Simulation summary

According to r²SCAN, In$_{2}$Zn$_{3}$O$_{6}$ (space group R3m, no. 160) has a hole mass (in the ab plane) of 1.5 m_e.

According to r²SCAN, Ru$_{5}$TiZr$_{2}$B$_{2}$ (space group P4/mbm, no. 127) has a mean Bader charge (Zr) of 1.69 e, a mean Bader charge (Ti) of 1.41 e, a mean Bader charge (Ru) of -0.82 e and a mean Bader charge (B) of -0.35 e.

At the r²SCAN level, ZrTi2Au6 (space group C2/m) shows a mean Bader charge (Zr) of 1.84 e, a mean Bader charge (Ti) of 1.52 e and a mean Bader charge (Au) of -0.81 e.

According to r2SCAN+rVV10, BaB2Br8 (space group C2/c) has a mean Bader basin volume (Ba) of 27.9 Å³, a mean Bader basin volume (B) of 4.5 Å³ and a mean Bader basin volume (Br) of 37.0 Å³.

At the r²SCAN level, CuFeTi$_{4}$ (space group P4/mmm, no. 123) shows a net magnetic moment of 0.00 μB per atom.

According to r2SCAN+rVV10, Bi2Te3-type diindium tritelluride (space group R$\bar{3}$m, no. 166) has a bulk modulus of 35 GPa.

At the r2SCAN shifted to the HSE06 gap level, CrAg$_{3}$O$_{4}$Cl (space group P4/nmm, no. 129) shows a calculated onset above band gap of 0.54 eV, an onset of direct absorption at 10 per μm of 2.96 eV, a direct absorption at 589 nm of 0.00 per μm and an efficiency of an ideal solar cell 0.5 μm thick by direct absorption of 5.5 %.

At the r²SCAN level, Pd$_{6}$La$_{2}$Ge (space group R$\bar{3}$m, no. 166) shows an electrons per atom (filled shells, La 5d) of 2.0, a band centre from the Fermi level (filled shells, La 5d) of -3.14 eV, an electrons per atom (filled shells, La 4f) of 0.2, a band centre from the Fermi level (filled shells, La 4f) of -2.74 eV, an electrons per atom (filled shells, Pd 4d) of 9.3 and a band centre from the Fermi level (filled shells, Pd 4d) of -3.31 eV.

At the r²SCAN level, Sn$_{2}$ZnSr$_{2}$ (space group C2/m, no. 12) shows an absorption of a small sphere in water (400 to 700 nm) of 11 μm²/μm³ and an absorption of a small sphere in water (700 to 1350 nm) of 3.4 μm²/μm³.

At the r²SCAN level, Al$_{4}$GaTi (space group Cmc2$_{1}$, no. 36) shows an interband ε2 (3 eV) of 26 and an interband ε2 (5 eV) of 8.4.

At the r2SCAN+rVV10 level, C$_{12}$H$_{12}$CoN$_{10}$O$_{2}$ (space group Aea2, no. 41) shows an other spins edge below the valence band top of 0.19 eV and an other spins edge above the conduction band bottom of 0.67 eV.

At the r2SCAN+rVV10 level, Sr$_{5}$N$_{2}$Se$_{2}$ (space group C2/m, no. 12) shows a calculated least direct gap of 1.17 eV.

According to HSE06, MgPuF5 (space group C2/c) has a calculated least direct gap of 3.88 eV.

At the r2SCAN+U+rVV10 level, CrF$_{4}$ (chromium tetrafluoride) (space group P2$_{1}$/c, no. 14) shows an electrons per atom (filled shells, Cr 3d) of 3.7, a band centre from the valence band top (filled shells, Cr 3d) of -3.70 eV, an electrons per atom (filled shells, F 2p) of 5.5 and a band centre from the valence band top (filled shells, F 2p) of -3.58 eV.

According to r2SCAN shifted to the HSE06 gap, Bi2Ga2Al2O9 (space group Pbam) has a refractive index at 589 nm (along a) of 2.06, a refractive index at 589 nm (along b) of 2.06 and a refractive index at 589 nm (along c) of 2.02.

According to r²SCAN, NbYSi (space group P4/nmm, no. 129) has a field gradient Vzz (Si) of -0.27 ×10²¹ V/m² and a field gradient's asymmetry (Si) of 0.00.